| compound | space group | system | theory | remark | result |
|---|---|---|---|---|---|
| reaction Ir(C2H4)2(Cp)* + O* → Ir(cyclo[CCHCHCHCH])(C2H4)2* + OH* on Ir(211) | - | - | harmonic transition-state theory on optB88-vdW//rev-vdW-DF2 | the same calculation in rev-vdW-DF2 missed its lab check on barriers; an adsorbate's ring lies on the surface, and has nearly left its metal; the barrier may be too low, as DFT didn't follow the whole path; the barrier may be far too high, as the path may not begin at the reactant's lowest pose | log10 of the forward rate constant in s⁻¹ at 200 °C, per site at unit coverages -7.6; log10 of the forward rate constant in s⁻¹ at 300 °C, per site at unit coverages -4.0; log10 of the forward rate constant in s⁻¹ at 400 °C, per site at unit coverages -1.5; log10 of the reverse rate coefficient in s⁻¹ per surface site at 300 °C, for unit coverages of the reacting species -7.4 |
| H-passivated Ge(001)-(2×1) | - | reaction BCl3(g) + H* → BCl2* + HCl(g) (exchange with a surface group; the two bonds swap partners) at a surface Sn atom next to Ge, 2.56 nm² supercell | transition-state theory on HSE06-D3(BJ)//r2SCAN+rVV10 | not checked against measurements | log10 of the number of barrier crossings per second per free site from the gas at 1 Torr, 300 °C -6.6; log10 of the number of barrier crossings per second per free site from the gas at 1 Torr, 400 °C -5.2; log10 of the number of barrier crossings per second per free site from the gas at 1 Torr, 500 °C -4.2; log10 k (s⁻¹) for barrier crossing from the adsorbed state, 300 °C 0.6; log10 k (s⁻¹) for barrier crossing from the adsorbed state, 400 °C 2.5; log10 k (s⁻¹) for barrier crossing from the adsorbed state, 500 °C 4.0 |
| (111)-oriented CoSi2 with a bare surface ending in the atomic planes Si, Co, Si | - | C atom (bonded to 3 H and C) of intact adsorbed HNEtMe, adsorbate coverage of 0.91 per nm² | RPBE ΔSCF on r2SCAN+rVV10 geometries | its lab check passed, but had no case like this; the hole is probably overscreened in this small cell | BE(C 1s) relative to the Fermi edge with single-line experimental calibration 285.74 eV |
| ZrB2 | P6/mmm, #191 | vacancy-assisted Nb migration, occupying the Zr lattice site, associated with a missing Zr atom | PBEsol on r2SCAN geometries | not checked against measurements; activation energies built on it missed their lab check | Em in the (001) plane 6.89 eV; upper bound on the 3D migration barrier 8.55 eV; maximum saddle-point energy of the dopant-moving jumps, with the lowest dopant–vacancy pair as zero 6.89 eV |
| the aqueous oxidation of the Si-H bond of Si(OSiH3)2(SiH3)-H (a cluster model of silicon's native oxide) by H2O2 with HF | - | 3 further explicit waters, etchant at 1 mol/L, its parts already together, an alternative to the lowest path found, one-step oxidation | ωB97M-V/C-PCM//B3LYP-D4 | this method missed its lab check; probably too high, as this functional overestimates saddles with a long O-O bond | Δ‡G at 25 °C (greatest increase from the reactants or any preceding local minimum) 156.0 kJ/mol |
| C-type Y2O3 | - | pair made of an O vacancy defect and Al replacing Y (Vac(O)–Al(Y)), charge +1, spin 1/2, on the Y site with 6 O at a mean 2.28 Å, about C1 symmetry, nucleus: Al with 4 O at 1.83 to 1.88 Å, part of the defect, 3.72 Å from the atom with the most spin | r2SCAN on HSE06 geometries | - | ²⁷Al nuclear quadrupole coupling constant (NQCC) 3.43 MHz; Voronoi spin population of the atom 0.024 electrons |
| bare W(110) slab | - | O atom (in ClOW; bonded to W, and to W of the surface) of reacted WOCl4 (split into ClOW (on W) and 3 × Cl (on W)), adsorbate coverage of 0.88 per nm² | r2SCAN+rVV10 | other products may be lower | d(O–W) 1.87 Å; O–W(surf) bond length 1.97 Å; height above the topmost non-hydrogen atom of the adsorbate-free surface 2.2 Å |
| beta-Ga2O3 | C2/m, #12 | pair made of Mg replacing Ga and Be replacing Ga (Mg(Ga)–Be(Ga)), ground-state configuration in each charge state | DD-r2SCAN | the pair may not be bound; not checked against measurements | relaxation volume (charge state -2, electron reservoir at the VBM) -3.1 Å3; defect relaxation volume in charge state -2 at EF = E_CBM -17.4 Å3; linear strain dependence of the formation energy under in-plane biaxial tension on (001), defect charge -2, Fermi level pinned at the valence band edge 29 meV/%; slope of defect formation energy vs. tensile strain, uniaxial stress along [100], charge -2, Fermi level at the valence band edge -8 meV/% |
| (111)-oriented SrTiO3/BaZrO3 perovskite superlattice | - | alternating 2 and 2 cation layers, stress-free, space group P1, pseudocubic axes with a ≤ b ≤ c | DFT (LDA) | not checked against measurements; functionals disagree on how polar it is; omits the quantum motion that keeps real SrTiO3 non-polar | avg. Ti polar shift ∥ a 0.017 Å; mean Ti polar displacement along the b axis 0.000 Å; site-averaged Ti polar displacement δc 0.005 Å |
| Si0.5Ge0.5(100)-(2×1), with one Cl on each dimer atom | - | C atom (in C5H5; bonded to 2 C, and to Si of the surface) of reacted MgCp2 (turned into C10H10ClMg (with Cl from the slab, on Cl and Si)), coverage 0.82 per nm² | PBEsol ΔSCF on r2SCAN+rVV10 geometries | not checked against measurements; one random arrangement of the alloy; other products may be lower; less sure, as electrons probably drifted into a level that the hole pulls down | C 1s binding energy minus that of C bonded to H, 2 C and Mg in gaseous MgCp2 -0.73 eV |
| monoclinic HfO2 | P21/c, #14 | pair made of an O vacancy defect and Ba replacing Hf (Vac(O)–Ba(Hf)), charge +1, spin 1/2, on the O site with 3 Hf at a mean 2.08 Å, about C1 symmetry, nucleus: Hf with 7 O at 2.02 to 2.32 Å, 4.81 Å from the atom with the most spin | DD-PBE0 on HSE06 geometries | this charge is never the stable one; the isotropic part lacks core polarization | ¹⁷⁷Hf isotropic hyperfine parameter a_iso -0.71 MHz; ¹⁷⁷Hf anisotropic hyperfine parameter b (A∥ = a + 2b) 0.05 MHz |
| the aqueous oxidation of the Si-C bond of Si(OH)2F-CH2SiH3 (a cluster model of SiC or SiCO) by H2SO5 | - | 3 further explicit waters, etchant at 1 mol/L, its parts already together, multistep oxidation | ωB97M-V/SMD//B3LYP-D4 | this method missed its lab check; probably too high, as this functional overestimates saddles with a long O-O bond | electronic energy of the second transition state relative to the separated reactants (C-O forms, Si-C breaks, O-O breaks and 2 H transfers) 81.6 kJ/mol |
| clean (001) surface of GaAs in the β2(2×4) structure | - | reaction 2 Sb (top layer) → Sb2(g) + a dimer vacancy (desorption of a group V dimer) at the two atoms of one dimer (bare Sb and bare Sb), at a top dimer, A_cell = 2.55 nm² | r2SCAN+rVV10 | not checked against measurements | reaction energy ΔEr to the isolated products 3.87 eV |
| RhSi | Pnma, #62 | I hopping between interstitial positions, I on the Si site with that atom kicked out in the ground state, along the fastest diffusion direction, [010] | RPBE + harmonic transition-state theory on rescaled r2SCAN geometries and vibrations | not checked against measurements; the lowest interstitial has a host atom off its site, which may take a high barrier to reach; the small cell strains the interstitial, raising its energy; the small cell strains the saddle, raising its energy; one saddle of the network is mostly a move of host atoms, with an assumed prefactor; a lower path may have been missed; most of the impurity would be trapped at vacancies, so a measured diffusivity would be lower | log₁₀ D (D in m²/s) at 100 °C -40.8; log₁₀ D (D in m²/s) at 400 °C -25.6; log₁₀ D (D in m²/s) at 800 °C -18.6; apparent activation energy of the diffusion coefficient at 400 °C 2.52 eV; base-10 logarithm of the Arrhenius prefactor for diffusion in m²/s at 400 °C -6.7 |
| unterminated amorphous Al2O3 | - | one impact of a neutral 15 eV Ar atom, normal incidence, aimed 0.1 Å from the highest atom (O), path passing 0.10 Å from O at the top and 1.49 Å from Al 0.5 Å below the top, slab at 0 K | RPBE on r2SCAN geometries | not checked against measurements; one trajectory, not a mean; a learned potential made the glass | residual energy change ΔE (relaxed slab and departed species at rest minus unperturbed slab and free projectile) 1.95 eV |
| zinc-blende BN | - | pair made of a N vacancy defect and C replacing N (Vac(N)–C(N)), charge +2, Cs symmetry, local vibrational mode: the only one, mainly a stretch of B-C | PBEsol at r2SCAN's lattice | may lie within the host's longitudinal optical band | harmonic wavenumber 1368 1/cm |
| HfZrO4 | Pc | Ti on Hf's site next to interstitial H, polar orthorhombic phase, Hf and Zr in alternate (001) planes, charge 0, spin 1/2, about C1 symmetry, nucleus: Zr with 7 O at 2.04 to 2.26 Å, 3.33 Å from the atom with the most spin | DFT-HSE06 | - | Voronoi spin population of the atom 0.002 electrons; site-projected net spin of s character (PAW sphere) 0.001 electrons; integrated d spin density inside the atomic PAW sphere 0.002 electrons |
| isolated slab with 6 metal-atom layers built from bulk P21/c ZrO2 in the (-111) orientation | - | bare, Nb_Zr (1) and N_O (1) per 44 Å² cell, both in the first subsurface cation layer | PBEsol on r2SCAN+rVV10 geometries | not checked against measurements | E_sol, Nb from monoclinic NbON, monoclinic ZrO2 given off 0.402 eV per Nb; change in vacuum-level offset upon doping (face nearer the dopants minus far face) 0.12 eV |
| ZnMgO2 | Pmc21, #26 | Fe replacing Zn (Fe(Zn)), ordered phase of the alloy | r2SCAN with HSE06 band edges | such peaks were too low in GaN; this method missed its lab check on levels | photoluminescence peak energy for radiative recombination of a valence-band hole with the defect in charge state 0 2.36 eV |
| monoclinic ZrO2 | P21/c | Si on Zr's site next to Ti on Zr's site, in its lowest form at each charge | DFT-r2SCAN | not checked against measurements | (−/0) acceptor level above the valence band 3.24 eV; d(ET − EV)/dp, 0/-1 level 21 meV/GPa; pressure coefficient of EC − ε(0/-1) -20 meV/GPa |
| gaseous GeH2F | - | name: fluorogermyl radical | binary-encounter-Bethe (BEB) theory on G0W0 levels//ωB97X-D3(BJ) | not checked against measurements | electron-impact TICS at 10 eV 0.0550 Å²; electron-impact TICS at 12 eV 0.253 Å²; electron-impact TICS at 15 eV 0.689 Å²; electron-impact TICS at 20 eV 1.82 Å²; electron-impact TICS at 30 eV 3.51 Å²; electron-impact TICS at 50 eV 4.87 Å² |
| Sn–O bond cleavage in Sn(OH)3-OSn(OH)3 (a cluster model of SnO2) by H3PO4 in aqueous solution | - | 4 additional explicit water molecules, 1 M etchant, pathway in which the metal first binds the incoming group | ωB97M-V/SMD//B3LYP-D4 | this method missed its lab check; rough, as its top isn't a saddle; the metal has fewer neighbors than in many solids, so may react far more easily than its film; the metal may hold too few waters; ωB97M-V's barriers on metals are below measured ones; forms with a further bridge, which can be much lower, were left out | Δ‡G at 25 °C (greatest increase from the reactants or any preceding local minimum) 44.7 kJ/mol; lg(k/s⁻¹) per bond from Eyring theory at 25 °C and c(etchant) = 1 mol/L 5.0 |
| Ge dangling bond back-bonded to three Ge atoms near the GeO2/Ge(001) interface | - | 1.5 Å into the Ge from interface 2, total charge 0, reaction: Ge• + HF → Ge-F + H | RPBE | one path at one site in one model; the released atom ends up bonded, not free; not checked against measurements | energy of the initial state with respect to the neutral dangling bond plus free HF 0.31 eV; energy of the transition state with respect to the neutral dangling bond plus free HF 1.72 eV; energy of the reaction-path end point relative to the neutral dangling bond and HF at infinite separation 1.40 eV |
| a-InGaZnO4 | - | O atom (bonded to 2 In and 1 Ga; 3.53 Å from the defect) at an O vacancy holding two H (charge 0; as one H on metal and a hydroxyl; the missing O was bonded to 3 In; nearest metals In at 2.0 Å, In at 2.2 Å, In at 2.3 Å, Zn at 3.0 Å and In at 3.2 Å) | DFT-r2SCAN | such values missed their lab check; a learned potential made the glass; includes a lasting rearrangement of the glass | C_Q(¹⁷O) 5.49 MHz; electric field gradient asymmetry parameter 0.34 |